Simulation summary

## a-InGaZnO4 (cooling rate 270 K/ps), O atom (neighbours Ga at 1.86 Å (which has 4 O), Zn at 1.96 Å (5 O), In at 2.22 Å (6 O), In at 2.30 Å (5 O); 1.55 Å from the defect) at an O vacancy (charge +2; the missing O was bonded to 3 In and 1 Zn; nearest metals In at 1.8 Å, Zn at 2.2 Å, In at 2.4 Å, In at 2.6 Å and Zn at 3.3 Å)
DFT-r2SCAN results
remark: such values missed their lab check; a learned potential made the glass; includes a lasting rearrangement of the glass; the sign means little, as η is near 1
quadrupole coupling C_Q of ¹⁷O: -2.02 MHz
field-gradient asymmetry η: 0.86

## bare Si(100), with buckled dimers (p(2×2)), C atom (bonded to 3 H and Si; one of 3 alike) of intact adsorbed SiMe3(NMe2), coverage 0.85 per nm²
PBEsol ΔSCF on r²SCAN+rVV10 geometries results
remark: its lab check passed, but had no case like this
core-level C 1s binding energy (from the vacuum level of the adsorbate-free surface, calibrated to one measured line): 289.65 eV

## monoclinic zirconia, antimony substituting for zirconium, charge -1, atom: Sb with 7 O at 2.04 to 2.60 Å, part of the defect
PBEsol ΔSCF on r²SCAN geometries results
remark: such values missed their lab check, which had only other elements
core-level Sb 3d binding-energy shift (relative to Sb on Zr's site at charge +1): -1.66 eV

## a-HfO2 (6.7 OH/nm²), tricarbonyl(trimethylenemethane)ruthenium adsorbed on a full inhibitor layer of aniline (bound by aniline + OH* → C6H6N* + H2O; 4.2 per nm²), less one molecule per cell,, supercell area of 1.19 nm²
transition-state theory on r²SCAN+rVV10 results
remark: not checked against measurements; one patch of a glass that a learned potential made; with estimated vibrations
log10 of the rate constant of molecular desorption in s⁻¹ (150 °C): 12.0

## amorphous SiO2 with 4.1 OH per nm², reaction [C4H12NSi]* + Mo(C6H6)2 → [C4H12NSi]Mo(C6H6)* + C6H6 at a full inhibitor layer of bis(dimethylamino)dimethylsilane (bound by SiMe2(NMe2)2 + H* → SiC4H12N* + C2H7N; 2.1 per nm²), 1.45 nm² cell
r²SCAN+rVV10 results
remark: not checked against measurements; a structure isn't fully relaxed; one patch of a glass that a learned potential made; the slab has a lower form
reaction energy (from the separated reactants to the separated products): 1.95 eV

## interstitial C at the asymmetric 64° grain boundary (8 -9 1 12)/(3 2 -5 -18) in hcp Ru, site ranked 55 of 106 from the most stable by a learned potential, 0.8 solute atoms per nm²
r²SCAN + Landauer transport results
remark: this method missed its lab check on pure metals' clean boundaries
specific resistance added to the clean boundary's: 0.020 fΩ m²
specific resistance: 0.712 fΩ m²
mean electron reflection probability (incident from the (8 -9 1 12) grain): 54.2 %
mean electron reflection probability (incident from the (3 2 -5 -18) grain): 56.0 %
Landauer conductance per area: 0.7748 ×10¹⁵ S/m²

## CH3N(CH2)CH3(ads) → CH3N(CH2)CH2(ads) + H(ads) on the Mo(110) surface
r²SCAN+rVV10//rev-vdW-DF2 results
remark: the same calculation in rev-vdW-DF2 missed its lab check
activation barrier from the adsorbed reactant: 0.65 eV

## O-site vacancy in 5:1 In:Zn amorphous oxide (cation atomic ratio), mean across samples, EF at CBM, reservoir ½O2
DD-PBE0 results
remark: a learned potential made the glass; not checked against measurements
lowest formation energy plus long-range migration barrier (charge +2): 2.78 eV

## gas-phase reaction Al(CH3CH(CH3)O)(CH3)2 → AlH(CH3)2 + CH3C(CH3)O
optB88-vdW//PBE0-D3(BJ) results
remark: the same calculation in ωB97M-V missed its lab check on main-group barriers; the saddle lies below the separated products
activation enthalpy at 298 K (one step): 119.0 kJ/mol